* TiAl (space group P4/nmm), (100) face, 8.4 Å thin film: r2SCAN+rVV10 work function 3.87 eV
* BiSbSeTe2, Pb-for-Bi substitution (Pb_Bi) in a sheet, on 1 of 4 sublattice sites: PW91 work function 5.34 eV
* TiNbMo2 (space group Imm2), (010) face, 6.6 Å thin film: GGA-PBE work function 4.53 eV
* YNbO4 (space group P2/c), neutral Y antisite on the Nb site (Y_Nb), 24-atom simulation cell, with respect to the elemental phases: GGA-PBEsol defect formation energy 3.75 eV
* W2Ag (space group Fmmm), (010) surface, 11.1 Å film: EAM (force field) surface energy 1.85 J/m2
* WGeSi (space group I4mm), Al-for-Si substitution (Al_Si), on 1 of 9 sublattice sites: PET-OMat-S (machine-learned potential) substitution energy -0.03 eV
* TiGeSi (space group C2/c): GGA-PBE volume 15.2 Å³/atom
* AuSe, (010) film, about 8 Å thick: r²SCAN electron affinity 5.02 eV
* ZrWSi (space group Ima2): GGA-PBEsol lowest optical phonon at the zone centre (negative if imaginary) 105.1 cm⁻¹
* Sc5InY2N8 (space group Pm): PET-OMat-S (machine-learned potential) volume 12.5 Å³/atom
* LiIrAl2 (space group Fm-3m), neutral missing Li atom (v_Li), 32 atoms/cell: GGA-PBE density of states within about 0.4 eV of the Fermi level 0.391 states/eV per atom
* zinc blende SnGe, neutral Sn interstitial (Sn_i), 32 atoms/cell: rev-vdW-DF2 density of states within about 0.4 eV of the Fermi level 0.234 states/eV per atom
* Sn2SeTe (space group R-3m), neutral Sn interstitial (Sn_i), 28 atoms/cell: GGA-PBE computed gap between filled and empty levels 0.000 eV
* Si2CGe (space group Pmc2_1): GGA-PBE volume 15.3 Å³/atom
* HfTiO4 (space group P2_1/m): HSE computed widest gap near the Fermi level 4.452 eV, computed gap between filled and empty levels 4.452 eV; vs experiment: HfTiO4 (orthorhombic, Pbcn): optical gap 3.42 eV (nanostructure, nanocrystalline sputtered film, allowed indirect transition, optical transmission)
* Ga2TeSe, two-dimensional (2D) nanosheet: PET-OMAD-S+D3(BJ) (machine-learned potential) (remark: doubtful: the cell and its end members may not have kept one structure) energy of mixing from GaSe and GaTe as such sheets 7.879 meV/atom
* Hf4Se3S5 (space group Cm): PBE+D3(BJ) energy of formation -1.56 eV/atom
* In, (110) surface slab, thickness ≈ 13 Å: LDA work function 4.10 eV
* PbCdS2 (space group Pmn21), (100) surface, 5.8 Å film: HSE computed smallest direct gap 1.445 eV
* ZrTi2N3 (space group Immm): PET-OMat-S (machine-learned potential) volume 10.5 Å³/atom
* Al4Se3S (space group P3m1), Cl-for-S substitution (Cl_S), on 1 of 4 sublattice sites: LDA (remark: doubtful) net spin moment of the cell 0.001 μB, largest spin moment on one atom 0.000 μB
* Ni2GeSi (space group Pmc21): PET-OMat-S (machine-learned potential) (remark: without LO-TO splitting) top optical phonon 363 cm-1
* Rh3Te2 (space group Cmcm), (100) face, 7.4 Å thin film: GGA-PBEsol work function 4.58 eV
* CSi5 (space group Amm2): r²SCAN volume 16.7 Å³/atom
* SnCuO2 (space group P4mm), two-dimensional (2D) nanosheet, 2 monolayers: PBE+D3(BJ) cleavage energy 0.39 J/m2
* TaNbC2 (space group R-3m), neutral C interstitial (C_i), 28-atom simulation cell, with respect to the elemental phases: PW91 (remark: doubtful: it includes the strain energy of another functional's geometry) defect formation energy 5.58 eV
* Si3Ge5 (space group P-43m), neutral Si interstitial (Si_i), supercell size: 32 atoms, chemical potential limit: Si-rich: GGA-PBE defect formation energy 3.67 eV
* Te5Se (space group P2), (100) face, 17.4 Å thin film: PBEsol+D3(BJ) (remark: doubtful: it includes the strain energy of another functional's geometry) surface energy 0.88 J/m2
* D019 Ti3Sn (space group P63/mmc): PW91 density of states within about 0.2 eV of the Fermi level 1.033 states/eV per atom
* PtNi3Ge2Si2 (space group Pm), Cu-for-Ni substitution (Cu_Ni) (site 6 of 6), 8.33% Cu substitution: RPBE density of states within about 0.4 eV of the Fermi level 0.315 states/eV per atom
* CrSb, (10-10) surface slab, thickness ~10 Å, As replacing the outermost Sb atoms: GGA-PBE density of states within about 0.2 eV of the Fermi level 0.544 states/eV per atom, spin polarisation near the Fermi level 52.37 %, largest spin moment on one atom 3.128 μB
* ZnSnAsP (space group Cc), (010) face, 8.1 Å thin film: WC electron affinity 4.35 eV